{"formula": "Na₂CuV₂O₄F₆·2H₂O(100) slab", "sg": "P2₁/c, no. 14", "case": "terminated by F over Na", "xc": "r2SCAN", "calculated surface electronic gap [eV]": 1.29}
{"formula": "AgFeV₂O₇(100) slab", "sg": "P-1, no. 2", "case": "terminated by O over O and AgFe", "xc": "r2SCAN+U", "calculated surface electronic gap [eV]": 1.69}
{"formula": "BaCdSbF(101) slab", "sg": "P4/nmm, no. 129", "case": "terminated by Sb over CdF", "xc": "r2SCAN+rVV10", "calculated surface electronic gap [eV]": 0.40}
{"formula": "NiSnF₆(01-12) slab", "sg": "R-3, no. 148", "case": "terminated by a half-occupied layer of F over 2 F and NiSn", "xc": "r2SCAN+U", "calculated surface electronic gap [eV]": 4.49}
{"formula": "La₄As₂O₃S₆(110) slab", "sg": "Iba2, no. 45", "case": "terminated by S over As, S and La", "xc": "r2SCAN", "calculated surface electronic gap [eV]": 1.99}
{"formula": "calcite-type AlBO₃(01-18) slab", "case": "terminated by O over AlBO", "xc": "r2SCAN", "calculated surface electronic gap [eV]": 5.04}
{"formula": "MgCdSeS(11-20) slab", "sg": "R3m, no. 160", "case": "terminated by MgCdSeS over MgCdSeS", "xc": "r2SCAN+rVV10", "calculated surface electronic gap [eV]": 1.86}
{"formula": "Li₃RhH₆(001) slab", "sg": "Pnma, no. 62", "case": "terminated by H over a half-occupied layer of Li and 2 H", "xc": "r2SCAN", "calculated surface electronic gap [eV]": 2.88}